DFT results

antiparallel bilayer of CdI2-type ZnCl2 on HfS2 sliding from AbC AcB to AbC BaC stacking, sites lettered from the bottom, anions in capitals, strained to a common lattice; r²SCAN+rVV10 (remark: not checked against measurements; the shear stress is rough); maximum lateral shear stress between the layers, starting from AbC AcB stacking 302 MPa
bilayer of GaSe-type Ga2SeTe (Se-Ga-Ga-Te from the bottom) on ZrSe2 sliding from AbC AccA to AbC BaaB stacking, sites lettered from the bottom, anions in capitals, strained to a common lattice; r²SCAN+rVV10 (remark: not checked against measurements; the shear stress is rough); critical interlayer shear stress to slide out of AbC AccA stacking 313 MPa